When the point defect Cl_{N} (site 2 of 2) in Hf₂TiN₃ (C2/m, No. 12) (1 in 15) is calculated with PBEsol, the DOS near EF (about ±0.4 eV) is 0.398 states/eV per atom. When Ga substituting for Al in MoAlB MAB phase (Cmcm) (25% Ga) is calculated with r2SCAN, the DOS near EF (about ±0.4 eV) is 0.208 states/eV per atom. When Ti6CN5 (P-1) is calculated with r2SCAN, the DOS near EF (about ±0.4 eV) is 0.381 states/eV per atom. We ran PBE on La2PtAu (Amm2) and found that its DOS near EF (about ±0.4 eV) is 0.783 states/eV per atom.